First-principles data

Calculations on InGaY2N4 (R3m) with DFT-PBEsol yield a K0 of 127 GPa.

Calculations on TiRuRhAl (F-43m) with DFT (LDA) yield an E_form of -0.97 eV per atom.

Calculations on lutetium(III) selenide (Lu2Se3) (R-3c) with DFT-PBEsol (remark: without LO-TO splitting) yield a highest-frequency Γ mode without LO–TO splitting of 200 cm⁻¹.

With r²SCAN+rVV10, we obtain for Cu6Zn2N (Fm-3m) a DOS near EF (about ±0.2 eV) of 0.362 states/eV per atom.